formula	symmetry	system	functional	remark	result
Pd$_2$PtGe$_4$	R$\bar{3}$m	-	DFT (PBEsol)	-	density of electronic states g(E) within roughly 0.2 eV on either side of the Fermi level 0.346 states/eV per atom; VRH shear modulus G 28.61 GPa; Hill-averaged Young's modulus 80.03 GPa; elastic tensor component C$_{11}$ 160.6 GPa; elastic tensor component C$_{12}$ 127.1 GPa; elastic tensor component C$_{13}$ 93.07 GPa
PtKF$_6$ (11$\bar{2}$0)	R$\bar{3}$m	7.6 Å thin film	DFT (PBEsol)	-	density of electronic states g(E) within roughly 0.2 eV on either side of the Fermi level 1.644 states/eV per atom
Co$_2$YGe$_2$ (100)	P4/nmm	4.0 Å thin film	DFT (PBEsol)	doubtful	density of electronic states g(E) within roughly 0.2 eV on either side of the Fermi level 0.960 states/eV per atom
NbTi$_8$ (110)	I4/mmm	12.3 Å thin film	DFT (PBEsol)	-	density of electronic states g(E) within roughly 0.2 eV on either side of the Fermi level 1.911 states/eV per atom
AgAu$_4$Pt (010)	Cmc2$_1$	14.8 Å thin film	DFT (LDA)	-	density of electronic states g(E) within roughly 0.2 eV on either side of the Fermi level 0.358 states/eV per atom
Pt$_3$LaSb (100)	I4mm	6.2 Å thin film	DFT (r2SCAN)	-	density of electronic states g(E) within roughly 0.2 eV on either side of the Fermi level 0.504 states/eV per atom
SnInCu (110)	F$\bar{4}$3m	17.8 Å thin film	DFT (PBEsol)	doubtful	density of electronic states g(E) within roughly 0.2 eV on either side of the Fermi level 0.332 states/eV per atom
CrV$_2$S$_6$	C2/m	-	r2SCAN+D3(BJ)	-	density of electronic states g(E) within roughly 0.2 eV on either side of the Fermi level 0.458 states/eV per atom; spin polarisation near the Fermi level 84.38 %; maximum local spin moment 2.587 μ_B
IrTiO$_4$ (100)	Pmn2$_1$	9.2 Å thin film	DFT (r2SCAN)	-	density of electronic states g(E) within roughly 0.2 eV on either side of the Fermi level 0.457 states/eV per atom
Hf4ZrC2N3	C2/m	(100) surface, 9.3 Å film	TM	-	density of electronic states g(E) within roughly 0.2 eV on either side of the Fermi level 0.335 states/eV per atom
YbPdZn	Pnma	(001) surface, 15.6 Å film	DFT (PBEsol)	doubtful: the average over energy may be far from the value at the Fermi level itself, and can even change the other way	density of electronic states g(E) within roughly 0.2 eV on either side of the Fermi level 2.438 states/eV per atom
NbRhSe$_2$Te$_2$	Pm	-	r2SCAN+D3(BJ)	-	density of electronic states g(E) within roughly 0.2 eV on either side of the Fermi level 0.142 states/eV per atom